{"formula": "TiMo", "sg": "Cmmm", "xc": "DFT (PBE)", "V/N [Å^3/atom]": 16.0}
{"formula": "InGaAlN3", "sg": "Imm2", "xc": "RPBE", "V/N [Å^3/atom]": 10.8}